Crystal  System  Method  Number of gauche dihedrals in the tail chains [per cell]  ⟨N$_{bonds}$⟩ (molecule–surface) [per molecule]  Average O–Co bond length (molecule–surface) [Å]
bare Co(0001)  ordered monolayer of the phosphonic acid C8H19O3P (R-PO(OH)2 → RPO3H* + ½ H2, R = octyl), 3.81 molecules per nm², 1 per cell  rev-vdW-DF2  0  3  2.13